Simulation summary

Compound & Space group & Case & Theory & Result \\
\hline
CaSn2Te3 & P-3m1 & (11-20) surface, 11.1 Å film & DFT-HSE06 & calculated direct band gap 0.772 eV \\
LaAuAl & Imm2 & (100) surface, 6.9 Å film & DFT-r2SCAN & mean nearest-neighbour distance 2.811 Å; slab thickness between the outermost nuclei 4.755 Å; shortest interatomic distance d$_{min}$ 2.584 Å \\